Co (P6_3/mmc, no. 194), pure shear stress on the (11-20) plane in the [0001] direction; PBEsol (remark: past the first instability in PBEsol); stiffness of the softest long-wavelength acoustic wave (at 12.2% shear strain): -67.7 GPa; stiffness of the softest long-wavelength acoustic wave (at 14% shear strain): -365.7 GPa
BeCu (Pm-3m, no. 221), pure shear stress on the (110) plane in the [001] direction; r2SCAN; stiffness of the softest long-wavelength acoustic wave (at 7% shear strain): 27.9 GPa; stiffness of the softest long-wavelength acoustic wave (at 10.5% shear strain): 12.6 GPa
Ga2O3 (R-3c, no. 167), corundum prototype, shear system (0001)[2-1-10], all other strains free to relax; r2SCAN; stiffness of the softest long-wavelength acoustic wave (at 14% shear strain): 27.2 GPa
Al3Nb (I4/mmm, no. 139), D0_22 structure, biaxial tension in (100) with ε₁₁ = ε₂₂, σ₃₃ = 0 along the plane normal; r2SCAN; stiffness of the softest long-wavelength acoustic wave (at 6% biaxial strain): 56.0 GPa; stiffness of the softest long-wavelength acoustic wave (at 8% biaxial strain): 41.7 GPa